pre-reactive complex of the gas-phase protonolysis reaction RuOF$_4$ + CH$_3$CH(CH$_3$)OH -> RuO(CH$_3$CH(CH$_3$)O)F$_3$ + HF, spin multiplicity 1
functional: ωB97X-D3(BJ)
entropy relative to the separated reactants at 298 K and 1 bar: -164.5 J/(mol K)
Hirshfeld fragment charge (first reactant): -0.15 e

Cl-terminated Ge(100)-(2×1), one Cl per dimer atom, after substituting F for 6.3 Cl per nm², removal of one surface atom as GeF(g), cell area 1.28 nm²
functional: rev-vdW-DF2//r2SCAN+rVV10
remark: not checked against measurements; an upper bound
lowest-energy removal cost among the sites examined, any ligands taken off the surface: 3.48 eV

vapor-phase GeH$_2$ insertion into a bond of TaI$_5$ producing Ta(GeH$_2$I)I$_4$
functional: ωB97X-D3(BJ)
remark: the bond is only partly broken in the product
separation in the product of the tantalum and iodine atoms whose bond was cleaved: 2.94 Å
Mayer bond order of the broken Ta-I bond in the product: 0.57
Ta–Ge internuclear separation for the product's new bond: 2.61 Å
Mayer bond index for the Ta-Ge bond formed in the product: 0.86
Ge–I internuclear separation for the product's new bond: 2.57 Å
Mayer bond index for the Ge-I bond formed in the product: 0.80

boundary diffusion of O in fcc Cu along the Σ11 (332)[1-10] symmetric tilt boundary
functional: RPBE
remark: the same calculation in r2SCAN missed its lab check
migration activation energy E$_m$ of the O interstitial along [1-10]: 0.20 eV
migration activation energy E$_m$ of the O interstitial along [11-3]: 1.06 eV

the product complex of the gas-phase ligand exchange Pt(CH2CHCH2)2 + Si2H6 → PtH(CH2CHCH2) + CH2CHCH2SiH2SiH3, singlet
functional: ωB97X-D3(BJ)
C–Si Mayer BO (additional inter-reactant bond): 0.17
Hirshfeld fragment charge (first reactant): 0.12 e

Cu adatom at a close-packed Pt(100) step
functional: PBEsol
remark: the same calculation in r2SCAN+rVV10 missed its lab check on metal adatoms
E$_{ad}$ at the lower side of the step edge (isolated-atom reference, negative = stable): -4.348 eV

diamond cubic Si in Fd-3m, S on Si's site next to S on Si's site, charge +1, spin 1/2, about D3d symmetry, nucleus: Si with 4 Si at 2.35 to 2.36 Å, 4.51 Å from the atom with the most spin, mean of 6 alike
functional: PBEsol on HSE06 geometries
remark: probably depends on the cell's size; sensitive to the k-mesh; the isotropic part lacks core polarization
²⁹Si a$_{iso}$: -7.99 MHz
A$_{dip}$(²⁹Si) (A∥ = A$_{iso}$ + 2A_dip): -0.06 MHz

4H-SiC in P63mc, Be on Si's site next to Sc on Si's site, 4H polytype, charge 0, spin 1/2, on the quasi-cubic site of Si and the quasi-cubic site of Si, about C1 symmetry, nucleus: Si with 4 C at 1.85 to 1.90 Å, 4.01 Å from the atom with the most spin, mean of 2 alike
functional: PBEsol on HSE06 geometries
∫(ρ↑ − ρ↓) dV over the atom's Voronoi cell: 0.007 electrons